Q: What does PET-OMAD-S (machine-learned potential) give for tetragonal WSe2O (space group P4/mmm) (remark: doubtful: the cell and its end members may not have kept one structure)?
A: The ΔE_mix vs. Pm-3m WO3 and Pm-3m WSe3 is -51.32 meV per atom.

Q: What does PET-OMAD-S (machine-learned potential) give for tetragonal W2SeO5 (space group I4/mmm) (remark: doubtful: the cell and its end members may not have kept one structure)?
A: The ΔE_mix vs. Pm-3m WO3 and Pm-3m WSe3 is 122.5 meV per atom.